We ran RPBE ΔSCF on r2SCAN+rVV10 geometries on a C atom (in CHF; bonded to H and F, and to 2 Ru of the surface) of reacted CF (turned into CHF (with H from the slab, on Ru)) on Ru(0001)-(1×1)-H with H in all fcc hollows (θ = 0.99 nm⁻²) (remark: its lab check passed, but had no case like this; other products may be lower) and found that its C 1s BE (vs. EF, one-point calibration to experiment) is 284.77 eV. We ran PBEsol ΔSCF on r2SCAN+rVV10 geometries on a C atom (bonded to F and 2 C, and to Ga of the surface) of intact adsorbed hexafluorobutadiene on pristine am-InGaZnO₄ surface (θ = 0.86 nm⁻²) (remark: its lab check passed, but had no case like this; one small patch, and a learned potential made the glass; a bond of the surface opens) and found that its C 1s binding energy (referenced to the vacuum level of the adsorbate-free surface, calibrated to one measured line) is 292.13 eV. When a C atom (in C8H12Ir; bonded to 2 H and 2 C; one of 4 alike) of the adsorbed product of the step O-H* + Ir(EtCp)(cod) → O-Ir(cod)* + EtCpH (cod = 1,5-cyclooctadiene) on α-cristobalite SiO₂(101) surface with 4.9 single silanol groups per nm² (θ = 0.61 nm⁻²) is calculated with HSE06 ΔSCF on r2SCAN+rVV10 geometries (remark: its lab check passed, but had no case like this; the product may have lower forms), the C 1s binding energy (referenced to the vacuum level of the adsorbate-free surface, calibrated to one measured line) is 290.24 eV. When a C atom (in CH3Zn; bonded to 3 H and Zn) of reacted ZnMe2 (split into CH3Zn (on Ru) and CH3 (on Al and Ru)) on bare RuAl(110) (coverage 1.00 per nm²) is calculated with RPBE ΔSCF on r2SCAN+rVV10 geometries (remark: its lab check passed, but had no case like this; other products may be lower), the C 1s BE (vs. EF, one-point calibration to experiment) is 283.07 eV. When a C atom (in C4H11NSi; bonded to H, N and C) of the adsorbed product of the step N-SiH2(NEt2)* + H → N-SiH2(NEtCHMe)* + H2 (earlier: SiH2(NEt2)2 binds at N-H and loses NEt2 as HNEt2) on β-Si₃N₄(0001) surface with 6.0 NH₂ and 6.0 NH groups per nm² (θ = 0.67 nm⁻²) is calculated with r2SCAN ΔSCF on r2SCAN+rVV10 geometries (remark: its lab check passed, but had no case like this; the product may have lower forms; about the mean of a spin-split line), the C 1s binding energy (referenced to the vacuum level of the adsorbate-free surface, calibrated to one measured line) is 289.12 eV. When a C atom (in C5H6F3O2; bonded to 3 F and C) of reacted trifluoroacetylacetone (enol) (turned into C5H6F3O2 (with H from the slab, on Si)) on (2×1)-reconstructed Si(100) surface with each dimer atom capped by one H (θ = 0.85 nm⁻²) is calculated with r2SCAN ΔSCF on r2SCAN+rVV10 geometries (remark: its lab check passed, but had no case like this; other products may be lower), the C 1s binding energy (referenced to the vacuum level of the adsorbate-free surface, calibrated to one measured line) is 296.65 eV. When a C atom (in C4F5; bonded to F and 2 C) of reacted octafluorocyclobutane (split into F (on Ti), C4F5 (on Ti) and 2 × F (on Si and Ti)) on clean C54-TiSi₂(001) slab (θ = 0.64 nm⁻²) is calculated with r2SCAN ΔSCF on r2SCAN+rVV10 geometries (remark: its lab check passed, but had no case like this; the thin slab distorts; the surface is metastable, as it has a lower form; other products may be lower), the C 1s BE (vs. EF, one-point calibration to experiment) is 285.96 eV. When a C atom (bonded to 2 C, and to Ti of the surface; one of 2 alike) of intact adsorbed 3-hexyne on clean TiN(100) surface (θ = 0.86 nm⁻²) is calculated with PBEsol ΔSCF on r2SCAN+rVV10 geometries (remark: its lab check passed, but had no case like this; a bond of the surface opens), the C 1s BE (vs. EF, one-point calibration to experiment) is 283.30 eV. When a C atom (in C2H5; bonded to 3 H and C) of reacted GaEt3 (split into C4H10Ga (on O) and C2H5 (on Mo)) on Mo(110), with half a layer of O in threefold hollows (2×1) (coverage 0.89 per nm²) is calculated with PBEsol ΔSCF on r2SCAN+rVV10 geometries (remark: its lab check passed, but had no case like this; other products may be lower), the C 1s BE (vs. EF, one-point calibration to experiment) is 284.24 eV. We ran HSE06 ΔSCF on r2SCAN+rVV10 geometries on a C atom (bonded to 3 H and Al) of intact adsorbed AlMe2Cl on bare m-HfO₂(-111) surface (θ = 0.76 nm⁻²) (remark: its lab check passed, but had no case like this) and found that its C 1s binding energy (referenced to the vacuum level of the adsorbate-free surface, calibrated to one measured line) is 288.51 eV. We ran PBEsol ΔSCF on r2SCAN+rVV10 geometries on a C atom (in C8H10O2Ru; bonded to 3 H and C; one of 2 alike) of the adsorbed product of the step Ru(dmbd)(CO)3 → Ru(dmbd)(CO)2* + CO* (dmbd = 2,3-dimethylbutadiene) on bare Rh(111) (coverage 1.01 per nm²) (remark: its lab check passed, but had no case like this; the product may have lower forms; a charge-transfer final state, so the main line may lie higher) and found that its C 1s BE (vs. EF, one-point calibration to experiment) is 284.26 eV. When a C atom (bonded to H, 2 C and Pt; one of 3 alike) of intact adsorbed Pt(MeCp)Me3 on clean α-Al₂O₃(0001) surface (θ = 0.73 nm⁻²) is calculated with HSE06 ΔSCF on r2SCAN+rVV10 geometries (remark: its lab check passed, but had no case like this), the C 1s binding energy (referenced to the vacuum level of the adsorbate-free surface, calibrated to one measured line) is 290.24 eV. When a C atom (bonded to 3 H and O) of gaseous methanol (MeOH) (one molecule in free space) is calculated with PBEsol ΔSCF on r2SCAN+rVV10 geometries, the C 1s core ionization energy (vacuum-level reference, calibrated using one measured peak) is 292.48 eV and the C 1s chemical shift referenced to the carbon atom bonded to 4 H in the free CH₄ molecule is 1.64 eV. We ran RPBE ΔSCF on r2SCAN+rVV10 geometries on a C atom (bonded to 3 H and C; one of 3 alike) of intact adsorbed dicobalt hexacarbonyl tert-butylacetylene on Ir(111)-(2×2)-O (θ = 1/4, fcc sites) (θ = 0.98 nm⁻²) (remark: its lab check passed, but had no case like this; at best metastable, as a reacted form is lower) and found that its C 1s BE (vs. EF, one-point calibration to experiment) is 283.98 eV. When a C atom (bonded to O and Mo, and to 3 W of the surface; one of 3 alike) of intact adsorbed Mo(CO)6 on pristine W(110) (θ = 0.88 nm⁻²) is calculated with RPBE ΔSCF on r2SCAN+rVV10 geometries (remark: its lab check passed, but had no case like this; at best metastable, as a reacted form is lower), the C 1s BE (vs. EF, one-point calibration to experiment) is 284.58 eV. When a C atom (in C5H7O2; bonded to H and 2 C) of reacted acetylacetone (enol) (split into C5H7O2 (on Ga) and H (on O)) on clean (010) surface of β-Ga₂O₃ (θ = 0.73 nm⁻²) is calculated with HSE06 ΔSCF on r2SCAN+rVV10 geometries (remark: its lab check passed, but had no case like this; the surface is metastable, as it has a lower form; other products may be lower), the C 1s binding energy (referenced to the vacuum level of the adsorbate-free surface, calibrated to one measured line) is 290.67 eV.